Within ωB97M-V//ωB97X-D3(BJ), gaseous TiF2(NMe2)2 (name: bis(dimethylamido)difluorotitanium) is found to have an E(cation//cation) − E(cation//neutral) of -0.72 eV.
Within r²SCAN, F trapped at a vacancy of N in ZrN (space group Fm-3m) (F next to 6 Zr, including the vacancy's formation, F taken from HF with release of H2, removed N referred to the pure element) (remark: not checked against measurements) is found to have a solution energy E_sol excluding zero-point energy of 3.10 eV and a ZPE-corrected solution energy of 3.03 eV.